Computed values

* orthorhombic O<sub>7</sub>Re<sub>2</sub> (#19): RPBE (remark: it relaxed far from the starting structure) ΔE<sub>f</sub> -1.50 eV per atom [expt.: formation enthalpy = -1245 kJ/mol (298 K)]
* hcp Re: r2SCAN a-axis lattice constant 2.758 Å, lattice constant c 4.462 Å [expt.: a = 2.761, c = 4.458 Å (hcp, 293 K)]
* hcp Mg: LDA C<sub>33</sub> 71.2 GPa, C<sub>44</sub> 19.6 GPa, C<sub>66</sub> 18.3 GPa [expt.: C33 = 58.7 GPa (hexagonal, single crystal), C44 = 16.8 GPa (hcp, single crystal, 298 K), C66 = 16.8 GPa (hcp, single crystal)]
* CdSc2S4 (Fd-3m), on the r2SCAN structure: DD-r2SCANH with spin-orbit coupling calculated energy band gap 2.29 eV [expt.: optical gap = 2.3 eV (spinel, optical absorption)]